formula; case; method; remark; Zn 2p core-level shift in the initial-state approximation, relative to the average for atoms inside the amorphous In3GaZn2O8 in the absence of the defect [eV]; core-hole screening part of the zinc 2p XPS peak shift from the mean position inside the defect-free amorphous In3GaZn2O8 layer [eV]
bilayer of a-HfO2 on top of a-In3GaZn2O8; "Zn atom (bonded to 3 O at 1.84 to 2.07 Å and 1 N at 1.92 Å; bonded to the added N; 1.9 Å into the amorphous In3GaZn2O8 from the interface) at N on O's site with added H (charge +3; spin moment 1 μB; 1.8 Å into the amorphous In3GaZn2O8 from the interface) in a stack"; PBEsol ΔSCF on HSE06 geometries; "atoms' shifts narrowly missed their lab check; one small model of the interface; includes a wider rearrangement of the stack; atoms move off their sites; a lower structure may be missing"; 0.72; -0.51